Crystal	Symmetry	System	Functional	Remark	Result
gaseous FeI⁻	-	quintet, anion of: iron monoiodide	ωB97X-D3(BJ)	-	Hirshfeld charge on Fe -0.49 e; Hirshfeld charge on I -0.51 e; spin population (Hirshfeld) of the iron atom 3.89; spin population (Hirshfeld) of the iodine atom 0.11
amorphous In-Ga-Zn oxide (In:Ga:Zn = 1:1:2)	-	O atom (bonded to 2 In and 2 Zn; 2.50 Å from the defect) at interstitial H (charge -1; as H on metal; nearest metals Zn at 1.7 Å, In at 1.9 Å, Zn at 2.3 Å, Zn at 2.9 Å and Ga at 3.1 Å)	r²SCAN	not checked against measurements; a learned potential made the glass; usually not the lowest form at this charge; includes a lasting rearrangement of the glass; without the cell's charged background, about 0.2 eV higher per unit of positive charge; with the core hole its sign may differ	O 1s BE shift (initial state only) vs. mean O BE of the defect-free film -0.28 eV; initial-state ΔBE(O 1s) vs. the same atom without the defect -0.30 eV
the reaction CH3C(O)2CHC(CH3)O* → acac* + O* on Ir(211)	-	acac: acetylacetonate	RPBE//rev-vdW-DF2	-	activation energy from the adsorbed reactant 0.32 eV
polar Pca2₁ phase of HfO₂ with 12.5 cat.% Eu and compensating vacancies on 3.12% of O sites	-	σ = 0, Hf₂₈Eu₄O₆₂ SQS (one configuration), monodomain, direction 1 = longest axis, direction 3 = +P defined from the fluorite structure	HSE06	not checked against measurements	elastic constant C11 314 GPa; elastic constant C22 379 GPa; elastic constant C33 382 GPa; elastic constant C23 129 GPa; elastic constant C13 100 GPa; elastic constant C12 132 GPa
[Ni(C₂H₇NO)₂(H₂O)₂]²⁺ in aqueous solution	-	octahedral, triplet, ligand bound by 2 alcohol OH and 2 amine N, protonated at coordinated alcohol O ×2; ligand, in any protonation state: ethanolamine	B3LYP-D4/C-PCM with no outer waters	-	d(O–H) of the most positively charged hydrogen 0.971 angstrom; vibrational zero-point energy 664.4 kJ/mol; coordination number of the Ni center 6
monoclinic ZrO₂	P2₁/c, no. 14	ruthenium interstitial migration, path: the lowest for long-range travel along one line, charge +4	r²SCAN	a rival form or path lies close; the supercell may bias an open shell's anisotropy; not checked against measurements	strain derivative of the migration barrier for biaxial strain in the (001) plane (tensile positive) -149 meV/%; strain derivative of the migration barrier for uniaxial stress along [100] (tensile strain positive) 12 meV/%
amorphous In-Ga-Zn-O (In:Ga:Zn = 2:2:1)	-	In atom (bonded to 5 O and 1 H; to 5 O without the defect; 2.03 Å from the defect) at interstitial H (charge -1; as H on metal; nearest metals Zn at 1.6 Å, In at 2.0 Å, In at 3.3 Å, Ga at 3.4 Å and In at 3.6 Å)	r²SCAN	such values missed their lab check, which had only other elements; a learned potential made the glass; usually not the lowest form at this charge; includes a lasting rearrangement of the glass	¹¹⁵In nuclear quadrupole coupling constant (C_Q) -188 MHz; quadrupolar asymmetry 0.54
isolated Ba⁰–Ba⁰ atom pair	-	lowest electronic state found, head-on collision, vs. center-of-mass energy	scalar-relativistic MP2	not checked against measurements	minimum internuclear distance at a collision energy of 3 eV 2.522 angstrom; minimum internuclear distance at a collision energy of 10 eV 2.115 angstrom; minimum internuclear distance at a collision energy of 30 eV 1.771 angstrom; minimum internuclear distance at a collision energy of 100 eV 1.395 angstrom; minimum internuclear distance at a collision energy of 300 eV 1.052 angstrom
OH-terminated amorphous SiO₂ (4.1 OH nm⁻²)	-	methoxo(methyl)bis(methylcyclopentadienyl)hafnium adsorbed on a full inhibitor layer of acetic acid (bound by AcOH + OH* → C2H3O2* + H2O; 3.4 per nm²), less one molecule per cell,, surface cell area 1.45 nm²	optB88-vdW//r2SCAN+rVV10	not checked against measurements; one patch of a glass that a learned potential made; the slab has a lower form	molecular adsorption energy, E(surface + molecule) − E(surface) − E(molecule) -1.34 eV
baddeleyite-type HfO₂	-	hafnium-site vacancy (VHf), overall spin moment 1 μB when the defect charge is -3, 0 μB when it is -4	r²SCAN	one charge is never the lowest (negative U)	mass-weighted lattice relaxation ΔQ between the -3 and -4 charge states 3.39 amu^½ Å; largest shift in atomic position between the relaxed -3 and -4 charge states 0.26 angstrom
isolated Li⁰–Li⁰ atom pair	-	zero of energy at infinitely separated atoms, lowest electronic state obtained	scalar-relativistic PBE0	not checked against measurements	pair potential V(r) at r = 0.6 Å 29.18 eV; pair potential V(r) at r = 0.7 Å 18.41 eV; pair potential V(r) at r = 0.8 Å 12.23 eV; pair potential V(r) at r = 0.9 Å 8.600 eV; pair potential V(r) at r = 1 Å 6.380 eV; pair potential V(r) at r = 1.1 Å 4.948 eV
reaction SiC* → C* + Si* on Si-terminated MnP-type RhSi(011) (axes b < a < c)	-	-	optB88-vdW//rev-vdW-DF2	not checked against measurements; the surface itself rearranges	ΔEr (each adsorbed species calculated separately) 0.04 eV